Computed values

hybrid DFT (HSE06) run on wurtzite CdTe (P63mc), +3.6% shear strain between [11-20] and [1-100] finished: average nearest-neighbor distance ⟨dNN⟩ = 2.834 Å, shortest Te nearest-neighbour distance = 2.834 Å, longest Te bond length in the first coordination shell = 2.850 Å
PET-OMat-S (machine-learned potential) run on K2 P2 Rb2 Zn1 (R-3m), [1-100] axis strained uniaxially by +1.2% finished: V/N = 37.4 A^3/atom
CHGNet 0.3.0 (machine-learned potential) run on vacancy-ordered double perovskite cesium hexachlorotellurate(IV) finished: G_VRH = 2.24 GPa, polycrystalline Young's modulus (Hill) = 6.07 GPa, C11 = 10.08 GPa, C12 = 5.47 GPa, C44 = 2.19 GPa, Voigt-Reuss-Hill Poisson ratio ν_VRH = 0.356
r²SCAN+rVV10 run on SiTe (Cmc21), started as Cmc21 finished: V/N = 28.7 A^3/atom
TASK run on CsRb2Ag3As2 (R-3m) finished: electron effective mass = 0.37 m_0
DFT (r2SCAN) run on Ag1 As1 Sr1 (I41md) finished: formation energy = -0.86 eV/atom
hybrid DFT (HSE06) run on Mg2 Se1 Te3 Zn2 (P-4m2) finished: computed band-gap energy = 2.56 eV
HSE12s run on Bi1 Cs1 In1 K1 (R3m), at a pressure of 0.5 GPa finished: computed minimum direct energy gap = 0.954 eV
HSE06+D3 run on CClN (R3m) finished: theoretical density = 1.596 g/cm3, average nearest-neighbor distance ⟨dNN⟩ = 1.306 Å, unit cell dimension a = 6.263 Å, c-axis length = 5.646 Å, Cl-site bond distance averaged over the first neighbor shell = 1.605 Å
SCAN+rVV10 run on Ta2W3Al2 (R-3m) finished: V/N = 15.9 A^3/atom
hybrid DFT (HSE06) run on Mg1 O4 Sr3 (Pm-3m) (remark: doubtful) finished: computed band-gap energy = 3.54 eV
GFN1-xTB (tight binding) run on Mo3 Se8 Ta1 (P-6m2), (0001)-plane biaxial strain: -0.8% (remark: doubtful: it relaxed to a cell whose proportions differ from the given one's by over 8%) finished: V/N = 19.5 A^3/atom